Calculated properties

Calculations on TlMg₇ [No. 187] with HSE06 yield a density of states within about 0.2 eV of the Fermi level of 0.299 states/eV per atom.